compound; method; boundary energy [J/m²]; work of separation [J/m²]; embrittling potency [eV per solute]
Ru Σ7(21-30) grain boundary with B and Zr solutes; PBE; -0.225; 4.85; 0.108